Within DFT (r2SCAN), Sc5ZnIn3 (#193) is found to have an interband ε2 (0.5 eV) of 79, an interband ε2 (0.75 eV) of 53, an interband ε2 (1 eV) of 44, an interband ε2 (1.25 eV) of 32, an interband ε2 (1.5 eV) of 22 and an interband ε2 (2 eV) of 11.
Y5Al2As (I4/mcm) was studied in DFT (r2SCAN), where its interband ε2 (3 eV) equals 9.8 and its interband ε2 (5 eV) equals 7.8.
BiTi4N2S (P-6m2) was studied in DFT (r2SCAN), where its interband ε2 (0.5 eV) equals 30, its interband ε2 (0.75 eV) equals 47, its interband ε2 (1 eV) equals 47, its interband ε2 (1.25 eV) equals 37, its interband ε2 (1.5 eV) equals 25 and its interband ε2 (2 eV) equals 18.
Within DFT (r2SCAN), NdRh3B2 (#191) is found to have an interband ε2 (3 eV) of 13 and an interband ε2 (5 eV) of 7.9.
Within DFT (r2SCAN), La2Rh4ZnSn3 (P-4m2) is found to have an interband ε2 (3 eV) of 8.6 and an interband ε2 (5 eV) of 6.0.
Within DFT (r2SCAN), TaIr4Al5 (#123) is found to have an interband ε2 (0.5 eV) of 52, an interband ε2 (0.75 eV) of 33, an interband ε2 (1 eV) of 26, an interband ε2 (1.25 eV) of 27, an interband ε2 (1.5 eV) of 28 and an interband ε2 (2 eV) of 19.
FePd6In (#123) was studied in DFT (r2SCAN), where its interband ε2 (3 eV) equals 11 and its interband ε2 (5 eV) equals 5.2.
Within DFT (r2SCAN), Y3Ag2Sn (#65) is found to have an interband ε2 (0.5 eV) of 46, an interband ε2 (0.75 eV) of 26, an interband ε2 (1 eV) of 16, an interband ε2 (1.25 eV) of 16, an interband ε2 (1.5 eV) of 17 and an interband ε2 (2 eV) of 15.
Within DFT (r2SCAN), Ca2Pd4Ge3Si (#115) is found to have an interband ε2 (3 eV) of 4.4 and an interband ε2 (5 eV) of 6.8.
Within DFT (r2SCAN), GdScGe (#139) is found to have an interband ε2 (0.5 eV) of 18, an interband ε2 (0.75 eV) of 16, an interband ε2 (1 eV) of 14, an interband ε2 (1.25 eV) of 13, an interband ε2 (1.5 eV) of 15 and an interband ε2 (2 eV) of 21.
La3Mg3Pd2Pt (#189) was studied in DFT (r2SCAN), where its interband ε2 (0.5 eV) equals 85, its interband ε2 (0.75 eV) equals 50, its interband ε2 (1 eV) equals 37, its interband ε2 (1.25 eV) equals 23, its interband ε2 (1.5 eV) equals 24 and its interband ε2 (2 eV) equals 13.
Y2InGa9 (P4/mmm) was studied in DFT (r2SCAN), where its interband ε2 (0.5 eV) equals 179, its interband ε2 (0.75 eV) equals 106, its interband ε2 (1 eV) equals 81, its interband ε2 (1.25 eV) equals 69, its interband ε2 (1.5 eV) equals 55 and its interband ε2 (2 eV) equals 29.
Within DFT (r2SCAN), Pd8Pt2Al (#12) is found to have an interband ε2 (3 eV) of 11 and an interband ε2 (5 eV) of 4.7.
RhAu2Zn2 (#65) was studied in DFT (r2SCAN), where its interband ε2 (3 eV) equals 9.2 and its interband ε2 (5 eV) equals 6.7.
Within DFT (r2SCAN), Mn2FeNi (P4mm) is found to have an interband ε2 (3 eV) of 14 and an interband ε2 (5 eV) of 6.4.
La3Pd2Al7 (#166) was studied in DFT (r2SCAN), where its interband ε2 (3 eV) equals 13 and its interband ε2 (5 eV) equals 8.7.